Calculated properties

## rutile SnO2 (P42/mnm), Cr on Sn's site
the study of a defect (r²SCAN, along one configuration coordinate) results
defect luminescence FWHM at 300 K: 0.58 eV
Huang-Rhys factor of the defect: 8.7

## Sr3Nb4O12 (#204)
DFT-r2SCAN results
elastic shear modulus: 105 GPa
E: 265 GPa

## wolframite-type ScNbO4 (#13), neutral O monovacancy
DFT-r2SCAN results
net magnetic moment of the vacancy supercell relative to the pristine supercell: 0.00 μ_B

## HfTaAs (Pnma)
DFT-r2SCAN results
elongation of the Wulff shape: 1.01
equilibrium crystal shape (ECS) flatness: 1.011
percentage area of the main crystallographic form in the equilibrium habit: 32 %
surface energy weighted by Wulff facet area fractions: 1.90 J/m2
E_f of a 5 nm nanoparticle: -0.524 eV per atom
ECS sphericity: 0.94

## Tl2PbHfSe4 (#15), neutral Se monovacancy
r²SCAN+rVV10 results
net magnetic moment of the vacancy supercell relative to the pristine supercell: 0.00 μ_B

## Ag2MgSiSe4 (#7)
r²SCAN+rVV10 results
average volume per atom: 25 Å³/atom

## CaGeO3 (I41/a), (101) surface
DFT-r2SCAN results
remark: may be polar
γ_surf: 1.4 J/m2

## Cu3Ti-type Cu3Sn, (021) surface plane
DFT-r2SCAN results
electron work function: 4.5 eV

## Sn2Ge4Te7 (R-3m), neutral Ge vacancy
r²SCAN+rVV10 results
net magnetic moment of the vacancy supercell relative to the pristine supercell: 0.00 μ_B

## Al5As3Se3 (#8), (010) surface plane
DFT-r2SCAN results
ionization potential (IP): 5.9 eV

## ScFeAl (#63)
DFT-r2SCAN results
mean energy for a set of vacant lattice sites: 2.20 eV

## Sc17CrIr6O36 (#1)
DFT-r2SCAN results
elastic shear modulus: 65 GPa
E: 176 GPa